GaAlCaPo4 (No. 23) was studied in GGA-PBEsol, where its K0 equals 29 GPa.
Within PET-OMat-S (machine-learned potential), the Mn-Co-Ni-Zn compound MnCoNiZn (No. 216) is found to have a K0 of 159 GPa.